With r2SCAN+rVV10, we obtain for Ba<sub>2</sub>CdS<sub>3</sub> (space group #62) (temperature: 300 K) a lattice contribution to the thermal conductivity parallel to a of 1.8 W m-1 K-1, a lattice thermal conductivity along the b axis of 2.7 W m-1 K-1 and a lattice thermal conductivity along the c axis of 1.5 W m-1 K-1. With r2SCAN+rVV10, we obtain for InGaSeS (space group #164) (temperature: 300 K) a lattice contribution to the thermal conductivity parallel to a of 20 W m-1 K-1, a lattice thermal conductivity along the b axis of 20 W m-1 K-1 and a lattice thermal conductivity along the c axis of 1.6 W m-1 K-1.